Computed values

Calculations on Al2O3: the α-Al2O3(0001) surface with 1 C, 1 F, 1 O and 1 H added, structure 484248 with PBEsol yield an energy difference ΔE with respect to the starting configuration of -8.24 eV.
Calculations on PbCl2-type BaF2 with DFT (r2SCAN) yield a magnetic moment of 0.00 μ_B/atom.